Simulation summary

With r2SCAN meta-GGA, we obtain for AcAgOSe [P4/nmm] (+0.5% biaxial strain in the (110) plane) a static dielectric constant ε0 of 20.0. With MACE-MPA-0 (machine-learned potential), we obtain for Ti2TaAl5 [Pmmm] a formation enthalpy of -0.37 eV/atom. With HSE06+D3, we obtain for Hg2Te2Se3S [Cm] (remark: doubtful: the cell and its end members may not have kept one structure) a mixing enthalpy with respect to C2/m HgTeSe₂ and C2/m HgTeS₂ of 3.811 meV atom⁻¹. Calculations on NiCu₂W [Pmmm, No. 47] with DFT-LDA yield a formation enthalpy of 0.24 eV/atom. Calculations on ZnCd₃S₃Te [R3m, No. 160] with evGW0@r²SCAN yield a calculated lowest direct bandgap of 1.792 eV. Calculations on AlOsMoLi [F4̄3m, No. 216] with HSE06 hybrid DFT yield a mean atomic volume of 13.6 Å^3/atom. With rSCAN, we obtain for Zn₂ScBaGe₂ [P3̄m1, No. 164] an electronic density of states near the Fermi level (within about 0.2 eV) of 0.564 states/eV per atom. Calculations on LaZnGaAl2 [Imm2] with MACE-MPA-0 (machine-learned potential) (remark: without LO-TO splitting) yield a top zone-centre optical mode of 323 cm⁻¹.